Simulation summary

- clean TiN(100), surface Ti atom (bonded to 5 N, and to C of the adsorbate; 0.2 Å above the adsorbate-free surface's top heavy atom) beside intact adsorbed tricarbonyl(1,3-cyclohexadiene)ruthenium, coverage 0.86 per nm²: RPBE ΔSCF on r2SCAN+rVV10 geometries (remark: its lab check passed, but had no case like this) titanium 2p3/2 core-electron binding energy shift (ΔCEBE) from the same level in the substrate 0.00 eV
- bare C54-phase TiSi₂(001), surface Ti atom (bonded to 8 Si, and to O of the adsorbate; level with the adsorbate-free surface's top heavy atom) beside intact adsorbed H2O, coverage 0.64 per nm²: r2SCAN ΔSCF on r2SCAN+rVV10 geometries (remark: its lab check passed, but had no case like this; the thin slab distorts; the surface is metastable, as it has a lower form) titanium 2p3/2 core-electron binding energy shift (ΔCEBE) from the same level in the substrate 0.65 eV, Ti 2p3/2 core-level shift excluding final-state screening, relative to the same line of the substrate 1.02 eV, Ti 2p3/2 XPS shift due to final-state effects, measured from the substrate's own peak -0.37 eV
- TiO₂(001) (anatase, hydroxylated, terminal OH at 4.7 nm⁻²), Ti atom (in C6H15O3Ti; bonded to 3 O, and to 2 O of the surface) of the adsorbed product of the step O-Ti(OiPr)3* + H2O → O-Ti(OH)(OiPr)2* + iPrOH (earlier: Ti(OiPr)4 binds at O-H and loses OiPr as iPrOH), coverage 0.78 per nm²: HSE06 ΔSCF on r2SCAN+rVV10 geometries (remark: not checked against measurements; the real surface's full reconstruction is left out; the product may have lower forms; less sure for a transition metal in a compound) core-level Ti 2p3/2 binding-energy shift (relative to Ti bonded to 4 O in gaseous Ti(OiPr)4) 0.76 eV